Simulation summary

[transition-state theory on optB88-vdW//r²SCAN+rVV10] pristine Mo(110), reaction Mo(C6H6)2 → C12H11Mo* + H* (by C-H scission), 1.12 nm² periodic slab, gas held at 10 Pa (remark: r2SCAN+rVV10 missed its lab check on sticking probabilities; a structure isn't fully relaxed; assumes that the H is carried off; crowded by its periodic images; the adsorbed molecule has a nearly broken bond): log10 of the site-normalized net reaction rate in s⁻¹ at 150 °C, with competing channels neglected = 1.0, log10 of the site-normalized net reaction rate in s⁻¹ at 250 °C, with competing channels neglected = 3.3, log10 of the site-normalized net reaction rate in s⁻¹ at 350 °C, with competing channels neglected = 4.1, log10 of the site-normalized net reaction rate in s⁻¹ at 450 °C, with competing channels neglected = 4.1
[PBEsol on HSE06 geometries] alpha-quartz SiO2 [P3221], interstitial N, charge 0, spin 1/2, about C1 symmetry, nucleus: Si with 4 O at 1.61 Å, 3.73 Å from the atom with the most spin (remark: the isotropic part lacks core polarization): isotropic hyperfine constant a(²⁹Si) = -1.32 MHz, anisotropic ²⁹Si hyperfine constant b (A∥ = a + 2b) = -0.27 MHz
[B3LYP-D4/C-PCM] transition state in the aqueous oxidation of the Si-Si bond of SiH2(SiH3)-SiH3 (a cluster model of silicon) by HOCl, 3 further explicit waters, etchant at 1 mol/L, one-step oxidation; at this point: 2 Si-O bonds form, Si-Si breaks, O-Cl breaks and 2 H transfers: Si–Si(leaving group) distance = 2.429 Å, magnitude of the unstable-mode frequency = 372 cm^-1, d(Si–O) of the forming bond = 2.713 Å, angle between the forming bond and the leaving-group bond = 41 deg
[r²SCAN+rVV10] pristine α-Al2O3(0001), reaction Al* + SiCl4(g) → [1 Si in Al's place, with 1 Cl adsorbed]* + AlCl3(g) at a top Al atom (originally bonded to 3 O), 1.37 nm² surface cell (remark: not checked against measurements): reaction energy for the conversion step = -1.77 eV
[r²SCAN + T-matrix and Boltzmann transport] wurtzite GaN [P63mc, hexagonal], point defect Nb(Ga), 1E20 defects/cc, defect charge +2, free-carrier scattering off (remark: this method missed its lab check on dopants that give free carriers; the defect's scattering is probably a little low): ⟨τph-def⁻¹⟩ at 1 THz (IFC perturbation only) = 0.050 ns⁻¹, ⟨τph-def⁻¹⟩ at 1.5 THz (IFC perturbation only) = 0.25 ns⁻¹, ⟨τph-def⁻¹⟩ at 2 THz (IFC perturbation only) = 0.79 ns⁻¹, ⟨τph-def⁻¹⟩ at 3 THz (IFC perturbation only) = 3.7 ns⁻¹, ⟨τph-def⁻¹⟩ at 4 THz (IFC perturbation only) = 13 ns⁻¹, ⟨τph-def⁻¹⟩ at 6 THz (IFC perturbation only) = 31 ns⁻¹
[transition-state theory on HSE06-D3(BJ)//r²SCAN+rVV10] Si(001)-(2×1):H with one As atom in the nearest like top-layer position not directly bonded to the reaction site, which is itself not part of the H coverage, reaction SiHCl3(g) → SiHCl2* + Cl* (dissociative adsorption) at the two atoms of one dimer (bare Si and bare Si), H-free As, 2.36 nm² cell (remark: r2SCAN+rVV10 missed its lab check on barriers): log10(k/s⁻¹) from the adsorbed state at 800 °C = 11.1, log10(k/s⁻¹) from the adsorbed state at 1000 °C = 11.2
[HSE06-D3(BJ)//r²SCAN+rVV10] hydroxylated monoclinic HfO2(-111), with 2.3 terminal OH and 2.3 bridging OH per nm², reaction Mo(CO)6 → Mo(CO)5* + CO (neutral ligand's displacement), 1.31 nm² cell (remark: not checked against measurements; a more strongly bound state lies off this path): pre-reaction adsorption energy, negative when bound = -0.98 eV
[dielectric-dependent range-separated hybrid r²SCAN] Se substituting for S in free-standing monolayer 1T-PtS2 (remark: a charge is only barely stable): equilibrium charge state at midgap = 0.00 e, q_max (stable charge states) = 1 e, minimum stable defect charge q_min = 0.00 e
[B3LYP-D4/C-PCM] GeH(GeH3)2-SiH3(aq), bond at the dash intact, prior to any attack: length of the Ge–Si bond to the leaving group = 2.389 Å
[RPBE//rev-vdW-DF2] TaSi2 (10-12) surface [P6422, hexagonal], outer planes as cut: TaSi/Ta/TaSi/Si at depths of 0.0/0.5/0.9/1.3 Å (remark: not checked against measurements): E_surf (at mid-range chemical potentials) = 2.68 J m⁻²
[r²SCAN ΔSCF on HSE06 geometries] Si3N4/GaN structure with polar interfaces, N atom (bonded to 3 Si at 1.72 to 1.79 Å; 5.7 Å into the amorphous Si3N4 from the interface at the Ga face (0001) of GaN) in a stack (remark: atoms' shifts narrowly missed their lab check; one small model of the interface; includes this model's interface dipole): ΔBE(N 1s) vs. the GaN interior mean = 0.36 eV
[scalar-relativistic Hartree-Fock] isolated neutral Ti–Ba atom pair, lowest state identified, atoms colliding head-on, vs. initial relative kinetic energy (remark: not checked against measurements): r_min at 3000 eV = 0.4341 Å
[r²SCAN+rVV10//rev-vdW-DF2] F atom transfer from adsorbed SiF3I to the Si-terminated (112) surface of tetragonal MoSi2, leaving SiF2I* (remark: not checked against measurements): ΔE_rxn (species adsorbed separately) = -1.18 eV
[r²SCAN+rVV10] anatase TiO2 with 2 Er for Ti and 1 O vacancy in 8 formula units, lowest arrangement found, stress-free, space group P1, the ideal anatase cell's axes a ≤ b (remark: not checked against measurements; the anatase cell is probably only metastable; the anatase cell is partly reconstructed): a-axis lattice constant = 3.561 Å, unit cell parameter b = 3.740 Å, c = 10.590 Å, V/f.u. = 35.11 Å3, maximum lattice angle deviation from 90° = 3.6 deg
[DFT (PBEsol)] Al [Fm-3m, cubic], impurity-diffusion jump of one titanium atom into a neighboring aluminum vacancy, jump vector (0, 0.5, 0.5) in fractional coordinates, jump length 2.83 Å (remark: not checked against measurements): energy barrier Eb = 1.23 eV
[rev-vdW-DF2//r²SCAN+rVV10] bare Cu(111), reaction SiH2I2 → SiH2I* + I* at a full inhibitor layer of butanethiol (bound by BuSH → C4H9S* + ½ H2; 6.1 per nm²), 1.48 nm² cell (remark: not checked against measurements; other bonds change too; the inhibitors move aside, over an unknown barrier): energy of the adsorbed products relative to the separated reactants = 1.89 eV
[DFT (r2SCAN)] a-In–Ga–Zn–O with cation ratio In:Ga:Zn = 1:3:2, O atom (bonded to 2 Ga and 1 Zn; 3.20 Å from the defect) at an O vacancy holding one H (charge -1; as H on metal; the missing O was bonded to 1 In, 1 Ga and 1 Zn; nearest metals Zn at 1.8 Å, In at 2.3 Å, Ga at 2.8 Å, Zn at 3.2 Å and Ga at 3.5 Å) (remark: not checked against measurements; a learned potential made the glass; metals trap two of the electrons, and in HSE06 such forms are almost never as stable as charge +1; includes a lasting rearrangement of the glass; without the cell's charged background, about 0.2 eV higher per unit of positive charge; with the core hole its sign may differ): O 1s XPS binding energy shift (initial-state approximation) referenced to the mean of all O sites in the defect-free film = 0.19 eV, O 1s BE shift (initial state only, same atom, defective minus pristine) = 0.31 eV
[hybrid DFT (HSE06)] monoclinic (P21/c) HfO2 with Al on 6.25% of the cation sites and P on 6.25% of the cation sites, stress-free, one quasi-random Hf28Al2P2O64 cell (remark: not checked against measurements): mean optical dielectric constant = 4.08
[PBE0-D3(BJ)/SMD//B3LYP-D4] aqueous cleavage of the Si-O bond of Si(CH3)3-OSi(OH)3 (a cluster model of a silylated oxide or low-k film) by HO2⁻ (keeping its O-O bond), 1 M etchant, 3 more waters treated explicitly, associative channel (remark: this method missed its lab check): activation free energy at 25 °C (largest rise from the reactants or any earlier minimum) = 87.2 kJ mol⁻¹, lg(k/s⁻¹) per bond from Eyring theory at 25 °C and c(etchant) = 1 mol/L = -2.5
[LAK on r²SCAN geometries] a-In–Ga–Zn–O with cation ratio In:Ga:Zn = 2:1:1, In atom (bonded to 4 O; to 5 O without the defect; 2.61 Å from the defect) at interstitial H (charge +1; as a hydroxyl; nearest metals Zn at 2.5 Å, In at 2.5 Å, In at 2.6 Å, Ga at 2.7 Å and In at 3.1 Å) (remark: such values missed their lab check, which had only other elements; a learned potential made the glass): QCC C_Q for In-115 = 230 MHz
[PBE0-D3(BJ)//ωB97X-D3(BJ)] gas-phase dissociation Ru(EtCp)Et(CO)2 → Ru(EtCp)Et(CO) + CO (remark: not checked against measurements): bond dissociation energy D_0 = 1.64 eV
[detailed balance with unit sticking on r²SCAN+rVV10//rev-vdW-DF2] IrF3_ads on iridium (211) (remark: the same calculation in rev-vdW-DF2 missed its lab check on binding energies; some starts fell apart, so it may be short-lived): log10 of the desorption rate constant in s⁻¹ at 200 °C = -33.1, log10 of the desorption rate constant in s⁻¹ at 300 °C = -24.2, log10 of the desorption rate constant in s⁻¹ at 400 °C = -18.0
[PBE0-D3(BJ)] gas-phase reaction AuMe3(CNMe) → AuMe3 + CNMe, CNMe: methyl isocyanide (remark: this method missed its lab check): BDE at 298 K = 144.0 kJ mol⁻¹, reaction entropy change at 298 K, 1 bar = 144 J/(mol K)
[r²SCAN+rVV10] non-polar orthorhombic (Pbcn) HfO2 with Zr on 25% of the cation sites, with the dopants filling adjacent cation planes in turn, normal to the polar phase's b axis, Hf24Zr8O64 supercell, cell shape and volume relaxed to zero stress: effective coordination number of Zr = 5.8, mean bond length at Zr sites = 2.098 Å, effective coordination number of Hf = 5.8, mean bond length at Hf sites = 2.081 Å, effective coordination number of O = 2.9, mean bond length at O sites = 2.085 Å